First-principles data

r²SCAN+rVV10 predicts that the (01-12) surface of Au5In in R32 has a work function φ of 4.73 eV.

r2SCAN gives ZrRu₃Al₂ intermetallic in Cmmm, no. 65 a D_calc of 8.48 g/cm^3, an energy above the lowest-energy combination of other phases of 13 meV per atom, a cohesive energy of 6.01 eV atom⁻¹ and a total DOS at the Fermi energy of 0.55 per eV per atom.

r2SCAN gives Fe6NiGaN in F-43m an atomic volume of 11.3 Å³ per atom.

r²SCAN+rVV10 predicts that NaSiTe₂ in P2₁, no. 4 has an atomic volume of 33.2 Å³ per atom.

r²SCAN+U gives the (100) surface of Cu3Ti2Nb2O12 in Pn-3 a γ_surf of 1.62 J/m^2.

r²SCAN+rVV10 predicts that Ge3SbN3S3 in P63 has an atomic volume of 18.8 Å³ per atom.

r²SCAN+U+rVV10 gives Mn₅MoO₁₃ (manganese molybdenum oxide) in P3̄, no. 147 an exfoliation energy of 10.6 meV/Å².

r2SCAN gives Pd15Te4 in I-43d a calculated bandgap of 0.00 eV.

r2SCAN gives Ba₃Bi₄O₁₂ (barium bismuth oxide) in Im3̄m, no. 229 a D_calc of 7.63 g/cm^3, an energy above the lowest-energy combination of other phases of 21 meV per atom, a cohesive energy of 4.34 eV atom⁻¹ and a total DOS at the Fermi energy of 0.08 per eV per atom.

r2SCAN gives the (11-23) surface of Cs2KYH6 in R-3m (remark: perhaps lowered by a distortion) a γ_surf of 0.25 J/m^2.

HSE06 gives GdLuGaAlO₆ in I4₁/a, no. 88 an atomic volume of 11.9 Å³ per atom.

r²SCAN+rVV10 gives K₂Sn₂O₃ (potassium tin oxide) in P4₂/nnm, no. 134 a net magnetic moment μ of 0.00 μ_B/atom.